1. Ca2HHfN2 [P-3m1, trigonal], wavelength: 1550, thickness: 10: r2SCAN redness (a*) -4, CIE 1976 colour parameter b* 9, chroma √(a*² + b*²) 10, solar absorptance of a flat surface 57 %, visible light transmittance of a film 10 nm thick 62 %, hyperbolic bandwidth 0.14 eV
2. Lu4S5 [I4/m, tetragonal], wavelength: 633, thickness: 200: PBEsol redness (a*) 9, CIE 1976 colour parameter b* -25, chroma √(a*² + b*²) 27, solar absorptance of a flat surface 54 %, visible light transmittance of a film 200 nm thick 17 %, hyperbolic bandwidth 0.00 eV